DFT results

Calculations on a neutral Ni-on-Pt antisite (site 3 of 3) in Sr2Pt4NiGe3 [P-4m2] (30-atom cell, from the pure elements) with r²SCAN yield a defect formation energy of 1.1 eV.
With SevenNet-l3i5 (machine-learned potential), we obtain for La₄B₂O₅ [#12] a G_VRH of 49.16 GPa, a Young's modulus (Voigt–Reuss–Hill average) of 128.1 GPa, a highest zone-center phonon frequency of the computed cell of 1375 cm-1, a Hill-averaged Poisson ratio of 0.302, a longitudinal wave speed c_L in a polycrystal of 5.041 km s⁻¹ and a speed of sound (shear waves, polycrystal) of 2.683 km s⁻¹.